DFT results

Task: estimate the r²SCAN+rVV10 result for the Cd(H2PO2)2 (101) surface in C2/c, #15.
Answer: surface energy 0.28 J/m2

Q: What does DFT (r2SCAN) give for Bi5Ru2O12 in C2/m, #12?
A: The shear modulus is 44 GPa and the Young's modulus is 118 GPa.